Computed values

At the HSE06 hybrid DFT level, cubic strontium fluoride shows a characteristic Debye temperature Θ of 372 K. Experimentally, it has a Debye temperature of 380 K.